Calculations on Al₂Co₂AuFeTi₂ (P4̄m2, tetragonal) with MS-B86bl (remark: not the ground state; doubtful) yield a volume of 13.4 Å³ per atom.

Calculations on GaSiP (R3m, rhombohedral) with r2SCAN yield a calculated smallest direct gap of 1.641 eV.

Calculations on ZrAl₄GeO₁₀ (Amm2, orthorhombic) with LDA (remark: doubtful: it includes the strain energy of another functional's geometry) yield a formation energy of -3.16 eV per atom.

Calculations on ordered ScAs₀.₅Sb₀.₅ (Imma, orthorhombic) with optPBE-vdW (remark: doubtful: it includes the strain energy of another functional's geometry) yield a formation energy of -1.15 eV per atom.

With HSE06, we obtain for Cd₂Pb₄Se₃Te₃ (Cm, monoclinic) (P = 1.5 GPa) a lattice constant a of 14.33 Å, a lattice constant b of 4.351 Å, a lattice constant c of 12.25 Å, a density of 8.034 g/cm³, a mean distance to the nearest neighbour of 2.972 Å and a shortest distance from Cd to its first shell of neighbours of 2.824 Å.

With HSE06, we obtain for AgNbHf (I4mm, tetragonal) (at the lattice parameters of HfZrAg) a calculated band gap of 0.00 eV.

Calculations on ZnRu (P4/mmm, tetragonal) (at the lattice parameters of FeZn) with optB88-vdW yield a density of states within about 0.2 eV of the Fermi level of 1.219 states/eV per atom and a mean Fermi velocity of 4.354 10⁵ m/s.

With r2SCAN, we obtain for Ga₄Zn₅Ag (R3̄m, rhombohedral) a lattice constant a of 2.995 Å, a lattice constant c of 61.82 Å, a density of 7.405 g/cm³ and a mean distance to the nearest neighbour of 2.684 Å.

With HSE06+D3, we obtain for GeBr₃ (R3̄, rhombohedral) a calculated band gap of 3.89 eV.

With PET-OMat-S (machine-learned potential), we obtain for Mo₂Ta₃Nb₄ (P3̄m1, trigonal) (P = 4 GPa) a volume of 17.3 Å³ per atom.

Calculations on Mo₂CaO₄ (I4₁/amd, tetragonal) with SCAN+rVV10 yield a hole mass (harmonic mean over directions) of 0.806 m_e and a largest spin moment on one atom of 2.107 μB.

Calculations on MoCa₂O₄ (I4/mmm, tetragonal) with r2SCAN yield a density of 4.385 g/cm³, a mean distance to the nearest neighbour of 2.052 Å, a lattice constant a of 3.846 Å, a lattice constant c of 12.29 Å and a mean distance from the Ca site to its 9 nearest neighbours of 2.645 Å.

Calculations on Mg2SnS4 (I-42m) with GLLB-SC yield a hole mass (harmonic mean over directions) of 0.888 m_e.

With HSE06, we obtain for MoTa₂Se₄Te₂ (P3m1, trigonal) ((0001) biaxial strain, ε = +3%) a calculated band gap of 0.00 eV.

With r2SCAN, we obtain for Pm₂O₃ (P3̄m1, trigonal) (remark: 4f levels left out) a calculated band gap of 4.33 eV.

With SevenNet-l3i5 (machine-learned potential), we obtain for Co₇Mn (Fm3̄m, cubic) ((001) biaxial strain, ε = +1%) a volume of 10.5 Å³ per atom.